Computed values

Crystal & System & Functional & Remark & Result \\
\hline
dimerized Si(100) (2×1) with a monolayer of H, one on each dimer atom & C atom (in C8H18N2Ni; bonded to 2 N and C) of the adsorbed product of the step Si-H* + Ni(iPr-amd)2 → Si-Ni(iPr-amd)* + HiPr-amd (iPr-amd = N,N'-diisopropylacetamidinato), adsorbed at an areal density of 0.85/nm² & r2SCAN ΔSCF on r2SCAN+rVV10 geometries & not checked against measurements; the product may have lower forms & C 1s BE shift, initial-state part (reference: C bonded to 4 H in gas-phase CH$_{4}$) 3.47 eV \\
reaction Ir(CH2CHCH2)(CH2CCH2)* → Ir(CH2CHCH2)* + CH2CCH2* on Si-terminated IrSi(011) (axes b < a < c) precovered with 15.3 Si per nm² & lateral cell area: 1.57 nm² & optB88-vdW//rev-vdW-DF2 & the same calculation in rev-vdW-DF2 missed its lab check on clean surfaces' barriers; the saddle has no imaginary mode on a rigid slab; the surface itself rearranges; the layer is metastable; the saddle is mainly another motion than the bond's breaking; it binds differently on the clean surface & transition-state destabilisation relative to the clean surface, both energies referenced to the gas (positive = less stable) -0.64 eV \\
zinc-blende GeSi & $\mathrm{Re_{Si}}$, an ordered alloy, charge +1, spin 1, about Td symmetry, nucleus: Ge with 3 Si at 2.41 Å and 1 Re at 2.46 Å, 2.46 Å from the atom with the most spin, mean of 4 alike & HSE & a mean over unlike nuclei or directions & spin density integrated over the atom's Voronoi cell -0.023 electrons; s-projected spin magnetization within the atom's PAW sphere -0.008 electrons; net p-electron spin within the atom's projector augmented-wave sphere -0.045 electrons; d-orbital spin population in the atom's PAW sphere 0.012 electrons \\
α-cristobalite SiO$_{2}$(101) with a single-silanol density of 4.9 nm⁻² & band of the Hf-N stretch of N bonded to two C and Hf (mixed with the rock of CH3 bonded to N; symmetric N-C stretch of CH3 bonded to N; 2 modes per cell) at the reacting site after the step B-O-H* + Hf(NMe2)4 → B-O-Hf(NMe2)3* + HNMe2 (earlier: BCl3 binds at O-H and loses Cl as HCl, then H2O replaces the grafted group's Cl with OH, releasing HCl (twice)), A$_{cell}$ = 1.6 nm² & r2SCAN+rVV10 & the product may have lower forms & average length of the bonds undergoing the stretching vibration 2.034 Å; axial component of the bond's Cartesian interatomic force constant 17.6 eV/Å²; share of the assigned vibration in the band 40 % \\